* Pd2Ga [Pnma], wavelength: 633, thickness: 10: r²SCAN, from the optical spectrum plasma frequency of the Drude term 4.99 eV